Calculated properties

compound  symmetry  case  method  remark  substitutional energy [eV]
tetragonal Ba₂AuTe₂F₂  P4̄m2  iodine at the tellurium position, 1 of 8 replaced  PET-MAD-S 1.6 (machine-learned potential)  -  -1.5
orthorhombic TaTe₄ (tantalum tetratelluride)  Cccm  chromium at the tantalum position, 1 of 8 replaced  optPBE-vdW  doubtful: it includes the strain energy of another functional's geometry  1.4
PtSe2  -  Al substituting for Pt in a sheet, 1 in 12  LDA  doubtful: it includes the strain energy of another functional's geometry  -1.0
orthorhombic niobium molybdenum silicide NbMo₂Si₆  C222  vanadium at the molybdenum position, 1 of 8 replaced  optB88-vdW  doubtful: it includes the strain energy of another functional's geometry  -0.2
cubic Laves phase NbCo₂  -  silver at the cobalt position, 1 of 16 replaced  r²SCAN  -  1.8
HfWRuC  P-6m2  Re substituting for W, 1 in 8  r²SCAN  -  0.4
triclinic PtSi₃As₂  P1  germanium at the silicon position (site 1 of 6), 1 of 18 replaced  r²SCAN  -  0.2
WC-type niobium mononitride  -  antimony at the niobium position, 1 of 18 replaced  PBEsol  -  5.3
InAlAsSb  Pm  Se substituting for Sb (next to 1 Al and 3 In), 1 in 6  r²SCAN  doubtful  -0.4
orthorhombic Ta₅B₂Ge  Fmmm  niobium at the tantalum position (4-fold site), 1 of 20 replaced  HSE06  -  -0.1
rhombohedral yttrium rhodium hydride YRhH₆  R3̄m  barium at the yttrium position, 1 of 4 replaced  PBEsol  -  2.2
tetragonal intermetallic Ru₂NiCu  P4/mmm  lithium at the copper position, 1 of 9 replaced  r²SCAN+rVV10  -  0.0
rhombohedral indium gallium phosphide InGa₅P₆  R3  cadmium at the indium position, 1 of 4 replaced  LDA  doubtful: it includes the strain energy of another functional's geometry  0.9
tetragonal intermetallic Ti₃TaIn₂  P4/mmm  niobium at the tantalum position, 1 of 4 replaced  r²SCAN  -  -0.1
hexagonal ordered W₀.₇₅Mo₀.₂₅Se₂  P6̄m2  tellurium at the selenium position (site 4 of 4), 1 of 24 replaced  MACE-MPA-0+D3(BJ) (machine-learned potential)  -  0.8
Sn3Ge4Si5  Cm  Sb substituting for Sn (next to 2 Ge, 1 Si and 1 Sn), 1 in 6  PBEsol  doubtful: it relaxed to a cell whose proportions differ from the given one's by over 8%  0.5
hexagonal Ca₂NI  P6₃/mmc  lanthanum at the calcium position, 1 of 16 replaced  LDA  doubtful: it includes the strain energy of another functional's geometry  0.4
cubic gold vanadium selenide Au₃VSe₄  P4̄3m  chlorine at the selenium position, 1 of 16 replaced  r²SCAN  doubtful: the run may have ended in a false, metastable or unconverged electronic or spin state  -0.3
NiAs-type AlAs  P63/mmc  Si substituting for As, 1 in 36  r²SCAN  -  1.6
orthorhombic intermetallic AuGa  Pnma  platinum at the gold position, 1 of 16 replaced  PET-OMat-S (machine-learned potential)  -  -0.8
GeS2O8  C2/m  F substituting for O (site 2 of 3), 1 in 24  HSE06+D3(BJ)  doubtful: it relaxed to a cell whose proportions differ from the given one's by over 8%  0.7
trigonal Pb₆SSe₂Te₃  P3m1  indium at the lead position (site 1 of 6), 1 of 18 replaced  LDA  doubtful: it includes the strain energy of another functional's geometry  0.6
monoclinic barium hafnium oxide BaHf₂O₅  C2/m  calcium at the barium position (12-fold site), 1 of 6 replaced  MS1  doubtful: it includes the strain energy of another functional's geometry  0.5
AlN  R3m  C substituting for N (site 2 of 5), 1 in 35  LDA  doubtful: it includes the strain energy of another functional's geometry  6.1